MgCd2ZnSe4 (I-4) by HSE -> theoretical least direct gap 2.23 eV, theoretical band gap with spin-orbit coupling 2.10 eV
Cu2SnTeSe2 (Imm2) by HSE -> theoretical least direct gap 0.54 eV, theoretical band gap with spin-orbit coupling 0.45 eV
Al2SnO4 (Ama2) by HSE -> theoretical least direct gap 4.73 eV, theoretical band gap with spin-orbit coupling 4.66 eV
β-ThSiO4 by HSE -> theoretical least direct gap 7.08 eV